crystal  symmetry  theory  remark  bulk over shear modulus  longitudinal sound speed [km/s]  transverse sound speed [km/s]  mean sound speed [km/s]  Debye temperature [K]  minimum lattice thermal conductivity [W/(m K)]  measured
rhombohedral SrSn2P2  #166  r2SCAN+rVV10  -  1.35  4.52  2.76  3.04  307  0.64  -
monoclinic Ca4DyO(BO3)3  #8  DFT (r2SCAN)  -  2.45  6.65  3.42  3.83  494  1.4  -
tetragonal CaTiAs  #129  DFT (r2SCAN)  metallic, and in good metals electrons carry most of the heat  1.36  5.63  3.43  3.79  408  0.91  -
rhombohedral Bi2AlCrO6  #146  r2SCAN+U  -  1.81  5.29  2.98  3.32  437  1.2  -
triclinic C13H16N4O3  #2  r2SCAN+rVV10  -  2.57  4.12  2.08  2.34  336  1.1  -
orthorhombic PbCo(SeO3)2  #33  r2SCAN+U  -  1.94  4.04  2.23  2.49  307  0.81  -
Sr4TeSe3  P2/c  r2SCAN+rVV10  -  1.53  4.20  2.48  2.75  258  0.51  -
orthorhombic Ca3Al  #62  DFT (r2SCAN)  metallic, and in good metals electrons carry most of the heat  1.71  5.02  2.87  3.19  291  0.56  -
fluorite-type CoF2  -  r2SCAN+U  -  2.80  6.27  3.09  3.46  474  1.5  CoF2 (rutile, P42/mnm): longitudinal speed of sound 5.916 km/s (298 K, isotropic Hill average from single-crystal elastic constants, ultrasonic pulse), transverse speed of sound 2.922 km/s (298 K, isotropic Hill average from single-crystal elastic constants, resonance), Debye temperature 422.5 K (298 K, from elastic constants, from Hill average sound velocities at room temperature, ultrasonic pulse)
triclinic Ag6BiF12  #2  DFT (r2SCAN)  -  4.93  3.27  1.30  1.48  177  0.53  -
orthorhombic ZnBeS2  #31  DFT (r2SCAN)  -  1.76  6.67  3.80  4.22  490  1.2  -
tetragonal BaLa3Ag4  #123  DFT (r2SCAN)  metallic, and in good metals electrons carry most of the heat  2.72  3.12  1.55  1.74  168  0.37  -
triclinic CuTi5S10  #2  DFT (r2SCAN)  metallic, and in good metals electrons carry most of the heat  1.66  5.39  3.12  3.46  390  0.93  -
orthorhombic Nb12WAl3  #47  DFT (r2SCAN)  metallic, and in good metals electrons carry most of the heat  2.85  5.63  2.75  3.09  354  0.92  -
Pd6AgZn  C2/m  DFT (r2SCAN)  metallic, and in good metals electrons carry most of the heat  3.52  4.50  2.04  2.30  278  0.79  -
monoclinic NiCr2S4  #12  DFT (r2SCAN)  -  1.49  6.00  3.57  3.95  466  1.1  -
UAl4  Imma  DFT (r2SCAN)  metallic, and in good metals electrons carry most of the heat  1.39  5.31  3.22  3.55  397  0.92  -
orthorhombic CuNiS2  #36  DFT (r2SCAN)  -  3.81  5.02  2.21  2.50  293  0.82  -
triclinic BaV2O2F8  #2  r2SCAN+rVV10  -  1.68  4.03  2.32  2.57  326  0.87  -
monoclinic SrGa2P2  #10  DFT (r2SCAN)  -  1.36  5.45  3.33  3.67  388  0.85  -
monoclinic Ag2Mg2SeO6  #12  DFT (r2SCAN)  -  2.37  5.10  2.65  2.97  378  1.1  -
tetragonal Y2MnRh4P3  #115  DFT (r2SCAN)  metallic, and in good metals electrons carry most of the heat  2.60  5.77  2.91  3.26  385  1.0  -
monoclinic Y3Ni2Ge4  #12  DFT (r2SCAN)  metallic, and in good metals electrons carry most of the heat  1.74  5.23  2.98  3.31  371  0.88  -
trigonal MnNiSb2  #164  DFT (r2SCAN)  metallic, and in good metals electrons carry most of the heat  1.92  4.15  2.30  2.57  285  0.68  -